Calculated properties

LDA+SOC run on Ti2Mg [I4/mmm] finished: lowest zone-center optical phonon frequency (negative if imaginary) = 151.6 cm-1
r2SCAN run on In2Si2S3O3 [No. 1] finished: lowest zone-center optical phonon frequency (negative if imaginary) = 62.50 cm-1